We ran DFT-HSE06 on B1 CdS (under biaxial strain of -4.5% in the (110) plane) and found that its computed band gap is 0.78 eV. In experiments on unstrained CdS (phase not stated), the band gap is 2.42 eV (direct, bulk).
When BiNi₂GaO₆ (R3, No. 146) (-3.6% (112̄0) biaxial strain, out-of-plane dimension fixed) is calculated with DFT-r2SCAN, the largest spin moment on one atom is 1.458 μB, the energy relative to the unstrained cell is 34.58 meV/atom and the mean in-plane stress, positive in tension is -15.82 GPa.
When LaNi₂S₄ (I4₁/a, No. 88) is calculated with DFT-HSE06, the magnetic moment is 0.14 μB/atom.
When MgMnSi (P4/nmm, No. 129) is calculated with DFT (LDA), the density of states within about 0.2 eV of the Fermi level is 0.558 states/eV per atom, the spin polarisation near the Fermi level is 1.33 % and the largest spin moment on one atom is 1.761 μB.
We ran rVV10 on CTe₂ (P4₂/mnm, No. 136) (at a pressure of 1.5 GPa) and found that its computed band gap is 0.00 eV.
When Au₂AgCu₂Sn₂ (C2/m, No. 12) (same cell size and shape as Au₂AgCu₂Ga₂) is calculated with DFT-HSE06, the computed band gap is 0.00 eV.
When Co2Ni2AgAl5 (P2/m) (at 2 GPa) is calculated with DFT-r2SCAN, the density of states within about 0.2 eV of the Fermi level is 0.463 states/eV per atom.
When MnFe₂ (Fmmm, No. 69) (under biaxial strain of +0.8% in the (001) plane) is calculated with LDA (VWN), the density of states within about 0.2 eV of the Fermi level is 1.288 states/eV per atom, the mean Fermi velocity is 2.925 10⁵ m/s, the spin polarisation near the Fermi level is 41.29 % and the largest spin moment on one atom is 2.036 μB.
We ran DFT-PBEsol on β-Mg₂V₂O₇ (+0.5% uniaxial deformation along [010]) and found that its energy relative to the unstrained cell is 0.101 meV/atom and its uniaxial stress, positive in tension is 0.535 GPa.
When Sn₂H₂Cl₄ (P2₁/c, No. 14) (under biaxial strain of +2% in the (001) plane) is calculated with rVV10, the volume is 24.8 Å³/atom.
When In3Ga4P3As4 (R3m) is calculated with PET-OMat-S (machine-learned potential), the bulk modulus is 57 GPa.
We ran DFT-HSE06 on VCo₃Se₆ (R3̄, No. 148) and found that its largest spin moment on one atom is 1.927 μB.